{"formula": "an interstitial N2 molecule in amorphous InGaZnO4 of low density (5.24 g/cm³)", "xc": "DFT (r2SCAN)", "remark": "a learned potential made the glass; not checked against measurements; a lower hop is often missed; one hop doesn't show how mobile it is; the sites that gave a value needn't be typical", "SD of the minimum one-step N2 hopping barrier across sites bordering voids (charge state 0) [eV]": 1.31}
{"formula": "intact N2 molecule in the interstitial space of amorphous In–Ga–Zn oxide (In/Ga/Zn = 3/2/1)", "xc": "HSE06 (relaxed in HSE06)", "remark": "a learned potential made the glass; not checked against measurements; a lower hop is often missed; one hop doesn't show how mobile it is", "SD of the minimum one-step N2 hopping barrier across sites bordering voids (charge state 0) [eV]": 0.83}
{"formula": "an interstitial N2 molecule in amorphous In-Ga-Zn oxide (In:Ga:Zn = 2:3:1)", "xc": "hybrid DFT (HSE06)", "remark": "a learned potential made the glass; not checked against measurements; a lower hop is often missed; one hop doesn't show how mobile it is", "SD of the minimum one-step N2 hopping barrier across sites bordering voids (charge state 0) [eV]": 0.71}
{"formula": "an interstitial O2 molecule in amorphous Ga-Zn oxide (Ga:Zn = 2:1)", "xc": "hybrid DFT (HSE06)", "remark": "a learned potential made the glass; not checked against measurements; it may sooner change its charge at most sites; a lower hop is often missed; one hop doesn't show how mobile it is", "SD of the minimum one-step O2 hopping barrier across sites bordering voids (charge state 0) [eV]": 1.06}
{"formula": "N2 as a molecular interstitial in an amorphous oxide with cation composition In:Ga = 2:1", "xc": "DFT (r2SCAN)", "remark": "a learned potential made the glass; not checked against measurements; a lower hop is often missed; one hop doesn't show how mobile it is", "SD of the minimum one-step N2 hopping barrier across sites bordering voids (charge state 0) [eV]": 0.62}